DFT results

InScN$_2$ in Pmn2$_1$, 2 + 2 superlattice / PBEsol / static dielectric constant 12.4
ScInNb2O8 in P21, 2 + 2 superlattice / PBEsol / static dielectric constant 75.2
ZnMgC in P4/mmm, 2 + 2 superlattice / PBEsol (remark: doubtful) / static dielectric constant 39.4
IrCoNb$_2$Si$_2$ in P$\bar{4}$m2, 1 + 1 superlattice / PBEsol (remark: doubtful) / static dielectric constant 32.2
Cu2AlGaO4 in P2/m, 1 + 1 superlattice / PBEsol / static dielectric constant 10.1
Cu$_2$C$_2$N$_2$SeS in Pc, 2 + 2 superlattice / PBEsol / static dielectric constant 5.9
wolframite-type magnesium molybdate / PBEsol / static dielectric constant 15.0; vs lab value: MgMoO4 (C2/m): static permittivity = 7.07 (ceramic, at microwave frequency)